{"compound": "NbHfY2N4", "space_group": "P2/m, #10", "method": "r²SCAN", "magnitude of C_Q(Nb) [MHz]": 13.6, "position of the highest-frequency peak in the niobium NQR spectrum [MHz]": 2.11}
{"compound": "C12H24Cl2N4NiO18Sr2", "space_group": "P-1, #2", "method": "r²SCAN+U+rVV10", "magnitude of C_Q(Ni) [MHz]": 15.6, "position of the highest-frequency peak in the nickel NQR spectrum [MHz]": 8.18, "V_zz(Cl) [×10²¹ V/m²]": -4.14, "Cl quadrupolar asymmetry parameter η_Q": 0.56, "magnitude of C_Q(Cl) [MHz]": 8.17, "position of the highest-frequency peak in the chlorine NQR spectrum [MHz]": 4.30}